Computed values

With harmonic transition-state theory on optB88-vdW//rev-vdW-DF2, we obtain for H₂O* → OH* + H* on Rh(111) precovered with 9.9 CO/nm² (A = 1.01 nm²) (remark: the same calculation in rev-vdW-DF2 missed its lab check on clean surfaces' barriers) a log₁₀ of the forward rate constant kf (s⁻¹) at 200 °C of -1.0, a log₁₀ of the forward rate constant kf (s⁻¹) at 300 °C of 1.5, a log₁₀ of the forward rate constant kf (s⁻¹) at 400 °C of 3.2, a log10(k_rev/s⁻¹) at 300 °C, per site at unit coverages of 7.0 and a log10 of the reactive sticking probability at 300 °C, assuming no blocking by the layer of -8.2.